First-principles data

With LAK on r2SCAN geometries, we obtain for an O atom (neighbours Ga at 1.82 Å (which has 3 O), Zn at 1.86 Å (3 O), In at 2.26 Å (5 O); 2.61 Å from the defect) at an O vacancy (charge +1; the missing O was bonded to 2 Ga and 2 Zn; nearest metals Ga at 1.7 Å, Ga at 1.9 Å, Zn at 2.5 Å, Zn at 3.3 Å and Zn at 3.7 Å) in low-density amorphous InGaZnO₄ (5.24 g/cm³) (remark: not checked against measurements; a learned potential made the glass; this form is never the stable one in HSE06) an A_iso(¹⁷O) of -36.7 MHz, a smallest-magnitude principal value of the ¹⁷O hyperfine tensor of -25.4 MHz, a principal value of A(¹⁷O) with the second-largest magnitude of -25.7 MHz and a largest-magnitude principal component of the oxygen-17 hyperfine interaction of -58.9 MHz.